Calculated properties

formula  method  remark  per-path rate constant for interlayer exchange down the step at 25 °C [s⁻¹]  per-path rate constant for interlayer exchange down the step at 100 °C [s⁻¹]  per-path rate constant for interlayer exchange down the step at 250 °C [s⁻¹]  per-path rate constant for interlayer exchange down the step at 400 °C [s⁻¹]
Cu self-adatom at a close-packed step on Cu(100), Si impurities filling alternate edge positions  transition-state theory on r²SCAN+rVV10  this method missed its lab check on barriers; the added element's arrangement is assumed; the prefactor is assumed, and may be tenfold off  5400  320000  3.4e+07  4.5e+08